Calculated properties

| Compound | Symmetry | System | Method | Remark | WF [eV] |
|---|---|---|---|---|---|
| Zr2ZnN | R-3m | (11-20) surface, 6.5 Å film | HSE06 | - | 3.0 |
| TiWCu | P4/nmm | (100) surface, 6.3 Å film | r2SCAN+D3(BJ) | - | 4.0 |
| Pd2Sn | P-62m | (10-10) face, 6.4 Å thick layer | HSE06 | - | 4.6 |
| Co3Ni | Pmmn | (001) surface, 12.8 Å film | PBEsol | - | 4.9 |
| NbCu2Zn3 | P4/mmm | (110) face, 4.0 Å thick layer | LDA | - | 4.2 |
| NiCu4 | - | (110)-oriented slab, t_film ≈ 8 Å, surface ∥ parent {210}_cubic, outermost Cu → Ru | r2SCAN | - | 4.1 |
| Zr4InSiC2 | P-6m2 | (11-20) face, 8.3 Å thick layer | HSE06 | - | 2.8 |
| Mg2NbPd3 | P4/mmm | (110) face, 4.1 Å thick layer | SG4 | - | 4.0 |
| HfNbCN | P3m1 | (11-20) face, 6.2 Å thick layer | PBEsol | - | 3.9 |
| Mg2InBi | Pmmn | (100) face, 8.0 Å thick layer | LDA | doubtful: the k-mesh, or the interpolation on it, may be too coarse | 4.0 |
| Cr3N | P6322 | (11-20) face, 6.9 Å thick layer | HSE06 | - | 3.7 |
| Sc2ZrCoCu2Al3 | Amm2 | (010) face, 22.6 Å thick layer | HISS | - | 3.3 |